hydroxylated (101) face of α-cristobalite SiO$_2$ with 4.9 OH nm⁻² present as single silanols, band of the symmetric N-C stretch of CH3 bonded to N (3 modes per cell) at the reacting site after the step La-O-H* + Hf(NMe2)4 → La-O-Hf(NMe2)3* + HNMe2 (earlier: LaCp3 binds at O-H and loses Cp as CpH, then H2O replaces the grafted group's Cp with OH, releasing CpH (twice)), 1.6 nm² per periodic cell by rev-vdW-DF2 (remark: not checked against measurements; other bonds also changed, which the equation doesn't show; the product may have lower forms) → I$_{IR}$ per cell (E ⊥ surface) 39 km/mol